fluorite-type AuIn$_{2}$, ruthenium replacing indium, Ru doping level: 12.5%
functional: DFT (PBEsol)
density of electronic states g(E) within roughly 0.4 eV on either side of the Fermi level: 0.580 states/eV per atom
spin polarization near the Fermi level: -16.32 %
maximum spin magnetic moment on a single atom: 1.172 Bohr magnetons

(1 0 0)-oriented NaNpCO$_{5}$ surface (Pmn2$_{1}$), film 7.3 angstroms in thickness
functional: DFT (PBEsol)
remark: doubtful
electron work function: 2.88 eV

GaBiTe$_{2}$ (R-3m)
functional: r2SCAN meta-GGA
calculated direct gap E$_{g}$,dir: 0.309 eV

(1 1 0)-oriented Ta$_{5}$Mo$_{4}$Pt surface (P4/mmm), film 6.8 angstroms in thickness
functional: r2SCAN meta-GGA
remark: doubtful
density of electronic states g(E) within roughly 0.2 eV on either side of the Fermi level: 0.855 states/eV per atom

(0 1 0)-oriented Ca$_{5}$S$_{4}$Se surface (C2/m), film 4.0 angstroms in thickness
functional: HSE06 hybrid DFT
calculated direct gap E$_{g}$,dir: 3.603 eV

B2 TiRu (Pm-3m), Cd substituting for Ti, 1 in 16
functional: r2SCAN+SOC
substitution energy E$_{sub}$: 2.20 eV

Mg$_{2}$PbMnO$_{6}$ (R3), lithium replacing magnesium (site 1 of 2), substituted fraction x = 1/8
functional: r2SCAN+rVV10
substitution energy E$_{sub}$: 3.76 eV

(11-20)-oriented Hf$_{4}$C$_{2}$AsSe surface (P-6m2), film 6.8 angstroms in thickness
functional: r2SCAN+SOC
density of electronic states g(E) within roughly 0.2 eV on either side of the Fermi level: 0.418 states/eV per atom

SrCaWO$_{5}$ (P1)
functional: r2SCAN meta-GGA
volume per atom: 16.2 Å³ per atom

Ag$_{2}$TeCl$_{6}$ (R-3)
functional: PBEsol+D3(BJ)
conduction-band effective mass: 1.23 mₑ

B$_{8}$P$_{6}$SbAs (Amm2)
functional: HSE06 hybrid DFT
conduction-band effective mass: 0.29 mₑ

YZr5N6 (C2/m), (010) surface, 9.7 Å film
functional: HSE06 hybrid DFT
remark: doubtful: it includes the strain energy of another functional's geometry
surface energy: 3.00 J/m^2